Formula	Case	Functional	Remark	d(O–Si) [Å]	O(surface)-Hf(adsorbate) bond distance [Å]
α-cristobalite SiO2(101) with 4.9 single silanols per nm²	surface O atom (bonded to Si, and to Hf of the adsorbate; 0.2 Å below the adsorbate-free surface's top heavy atom) beside the adsorbed product of the step O-Hf(C5H5)(NMe2)2* + H → O-Hf(C5H5)(NMe2)(NMeCH2)* + H2 (earlier: HfCp(NMe2)3 binds at O-H and loses NMe2 as HNMe2), coverage 0.61 per nm²	r2SCAN+rVV10	the product may have lower forms	1.60	1.97